Computed values

We ran r2SCAN meta-GGA on Mg3Y4Co2 (space group P2/m) and found that its average distance from Y to its 2 nearest neighbors is 2.759 Å. When Y2Fe2CSi2 (space group C2/m) is calculated with r2SCAN meta-GGA, the average distance from Y to its 2 nearest neighbors is 2.564 Å.